optB88-vdW//rev-vdW-DF2 run on *Al(C2H5)3Cl + *TaCl4 → *Al(C2H5)2Cl + *Ta(C2H5)Cl4 on Al-terminated Al3Ta(110) (remark: the same calculation in rev-vdW-DF2 missed its lab check; the program warned about an electronic state; the surface itself rearranges) finished: activation energy Ea (reference: reactants adsorbed separately) = 1.60 eV
r2SCAN on r2SCAN+rVV10 geometries run on monoclinic HfO2(001) after fluorination, with 7.6 F atoms/nm² in bridge sites, surface Hf atom (bonded to 4 O and 2 F, and to Cl of the adsorbate; 0.9 Å below the adsorbate-free surface's top heavy atom) beside reacted SiMe3Cl (split into C3H9Si (on O) and Cl (on Hf)), 0.95 nm⁻² coverage (remark: one of several forms of this termination; the surface is metastable, as it has a lower form; other products may be lower) finished: Hf Bader charge (ground state) = 2.67 e, q_Bader(Hf) with the core hole (hole charge included) = 2.79 e
rev-vdW-DF2//r2SCAN+rVV10 run on clean (111) surface of copper, butanethiol adsorbed, 0.88 nm² supercell (remark: this method missed its lab check on desorption) finished: E_ads of the molecule (negative = bound) = -0.90 eV
PBE0-D3(BJ)//ωB97X-D3(BJ) run on gas-phase dissociative electron attachment e⁻ + Sn(NHMe)(NEtMe) → Sn(NHMe) + NEtMe⁻ (remark: not checked against measurements) finished: thermochemical threshold Eth(0 K) = 2.01 eV
PBEsol ΔSCF on HSE06 geometries run on N-incorporated SiO2 on Si(001), Si atom (bonded to 1 F at 1.62 Å, 1 N at 1.74 Å and 2 Si at 2.33 to 2.36 Å; bonded to the added F; 1.3 Å into the Si from the interface) at a regular Si-Si bond with added F (charge -1; 1.2 Å into the Si from the interface) in a stack (remark: atoms' shifts narrowly missed their lab check; one small model of the interface; atoms move off their sites; the frozen core made Si's shifts 12% too large in test molecules) finished: Si 2p core-level shift relative to the mean binding energy inside defect-free Si = 1.19 eV, initial-state term of the Si 2p XPS chemical shift, measured from the mean peak position within the Si layer of the defect-free model = 0.59 eV, contribution of final-state effects to ΔEB(Si 2p), measured from the mean EB inside the Si without the defect = 0.60 eV
DD-PBE0 on HSE06 geometries run on diamond cubic Si (Fd-3m), C interstitial, charge -1, spin 1/2, about Cs symmetry, nucleus: Si with 4 Si at 2.32 to 2.36 Å, 3.68 Å from the atom with the most spin, mean of 2 alike (remark: the isotropic part lacks core polarization) finished: isotropic HFCC of ²⁹Si = -19.3 MHz, anisotropic part b of the silicon-29 hyperfine interaction (where A∥ = a + 2b) = -2.46 MHz
r2SCAN+rVV10//rev-vdW-DF2 run on reaction Al(CH3CH(CH3)O)(C2H5)2* → Al(CH3CH(CH3)O)(C2H5)* + C2H5* on Al-terminated Al3Ti(110) (remark: the same calculation in rev-vdW-DF2 missed its lab check; no saddle, as the path falls straight to the products; a reactant or product has no intact minimum) finished: Ea,app along the proposed path (gas-phase reactant as reference) = -2.17 eV
PBEsol + SOC + Landauer transport run on the Σ21 (4-21)[11-2] symmetric tilt grain boundary in fcc Ir (remark: the same calculation in r2SCAN missed its lab check) finished: resistance-area product = 0.619 fΩ m², mean reflection coefficient for electrons = 54.6 %, specific Landauer conductance (per unit area) = 0.8808 ×10¹⁵ S/m²